wurtzite-type GaN(0001) capacitor with N-terminated VN(111) electrodes at zero bias, 8 cation planes thick, rock-salt VN strained to fit the film, abrupt single-domain model, at the interface that the polarization points toward by r2SCAN+rVV10 (remark: not checked against measurements; an electrode reconstructed) -> 2D density of Ga(film)···N(electrode) close contacts 11.4 per nm², shortest Ga(film)–N(electrode) distance 1.92 Å, ⟨d⟩ of Ga(film)–N(electrode) contacts 2.03 Å, 2D density of Ga(film)···V(electrode) close contacts 9.8 per nm², shortest Ga(film)–V(electrode) distance 2.92 Å, ⟨d⟩ of Ga(film)–V(electrode) contacts 3.09 Å